First-principles data

crystal	space group	system	functional	result
tetragonal TlNbO3	P4mm	-	GW (G₀W₀@PBE)	theoretical Eg^dir 3.895 eV
trigonal Al2BPAs2	P3m1	pressure: 3 GPa	revM11	theoretical Eg^dir 5.640 eV
orthorhombic BaAu2GeSe4	I222	lattice parameters set to BaAu2SiSe4 values	HSE	theoretical Eg^dir 1.231 eV
Cd8S6SeTe	R3m	-	HSE	theoretical Eg^dir 0.529 eV
triclinic SiGeN2O	P1	+1.5% biaxial strain in (001), no Poisson relaxation	HSE	theoretical Eg^dir 5.125 eV; ΔE vs. the undeformed cell 5.227 meV per atom; average of the two in-plane principal stresses (tension taken as positive) 4.535 GPa
vacancy-ordered double perovskite Cs2TeCl6	Fm-3m	-	DD-r2SCANH	theoretical Eg^dir 4.935 eV
CsRbK2Cd4As4	C2/m	+2.4% uniaxial strain along [001], other dimensions held	LC-ωPBE	theoretical Eg^dir 5.222 eV
orthorhombic CaTe	Pmmn	-	DD-RSH-CAM	theoretical Eg^dir 4.615 eV
tetragonal In4Ga3AlSb8	P-4m2	-	sX-LDA	theoretical Eg^dir 0.146 eV
monoclinic Cs2ThAu2Se4	C2/m	lattice parameters set to Rb2ThAu2Se4 values	HSE	theoretical Eg^dir 1.600 eV
orthorhombic Cd2SSe	Pmm2	-	HSE	theoretical Eg^dir 1.716 eV
tetragonal MgHgS2	P-4m2	-	DD-r2SCANH	theoretical Eg^dir 2.412 eV